First-principles data

MgHfO3 in R3c by hybrid DFT (HSE06) -> enthalpy of formation -3.3 eV atom⁻¹